Simulation summary

## S2I2O11 (iodyl disulfate) in P21/c, Li_i defect
r²SCAN+rVV10 with HSE06 band edges results
remark: further charges may be stable
(1+/0) charge transition level above the VBM: 3.42 eV
(1+/0) charge transition level below the CBM: 0.91 eV

## PbC12N4H10Cl2 in P-1
hybrid DFT (HSE06) results
calculated electronic band gap of a single layer: 1.80 eV

## Sr2ScTaO6 in P21/c, vanadium at the scandium position, in the growth that favours it most
r²SCAN with HSE06 band edges results
energy of defect formation with the Fermi level at the gap centre: -0.18 eV

## beta-silicon nitride in P63/m, Ti_Si–C_Si
PBE0 results
remark: some electrons of C_Si–Ti_Si(-4) may be the host's own; C_Si–Ti_Si(-4) may not be converged
(3-/4-) charge transition level above the VBM: 5.92 eV

## (11-20) TmMnGe surface in P-62m, Mn-terminated, with 2 Tm beneath
DFT (r2SCAN) results
work function Φ: 3.24 eV

## SrBe2N2 in I4/mcm, Li_Be defect
r²SCAN with HSE06 band edges results
remark: further charges may be stable
(0/1-) charge transition level above the VBM: 1.01 eV
(0/1-) charge transition level below the CBM: 2.05 eV

## (101) K4OBr2 surface in I4/mmm, terminated by a half-occupied layer of K, with Br beneath
r²SCAN+rVV10 results
calculated band gap energy at the crystal face: 1.31 eV

## SbO2F in Cc, O on F's site, in equilibrium with the phases into which the crystal would decompose
r²SCAN with HSE06 band edges results
remark: further charges may be stable
energy of defect formation with the Fermi level at the gap centre: 1.43 eV

## GaAs, Sn migration by the interstitial mechanism, zinc-blende, charge +2
hybrid DFT (HSE06) results
migration energy E_m for 3D transport: 1.27 eV

## 4H-silicon carbide in P63mc, Be_Si defect, site 2b at 1/3 2/3 0.25
hybrid DFT (HSE06) results
(1-/2-) charge transition level above the VBM: 1.15 eV
(1-/2-) charge transition level below the CBM: 1.99 eV
experiment: SiC (phase not stated): defect level above the valence band = 0.42 eV (for Be, Hall mobility, acceptor, one of two levels of double acceptor, simplified analysis, Hall measurements), defect level above the valence band = 0.62 eV (for Be, acceptor, second of two levels, thermal activation energy at low concentration)

## Sr(RuxAs1−x)2O6 (x = 0.25) in P-31m, configurationally random alloy
DFT (r2SCAN) results
mean separation between nearest-neighbor ruthenium and oxygen atoms: 1.94 Å
mean separation between nearest-neighbor arsenic and oxygen atoms: 1.84 Å

## Cu2CoSnSe4 in I-42m, (112) surface, ending in 2.5 Se (out of 3 Se) over Se, from the bulk band edges
hybrid DFT (HSE06) results
electron affinity: 5.22 eV